DFT results

compound; case; method; remark; net spin on all the Al atoms [electrons]; net spin on all the C atoms [electrons]; net spin on all the Ga atoms [electrons]; net spin on all the O atoms [electrons]
sapphire (alumina); C-Ga pair (C(O)–Ga(Al)), q = +1, S = 1/2, approximately C1 symmetry; r2SCAN on HSE06 geometries; this charge is never the stable one; 0.07; 0.66; 0.03; 0.25